DFT results

| Formula | Symmetry | Theory | Total energy with respect to the P63mc structure [meV per atom] |
|---|---|---|---|
| hexagonal carborundum (SiC) | P63/mmc | PET-MAD-S 1.6 (machine-learned potential) | 886.6 |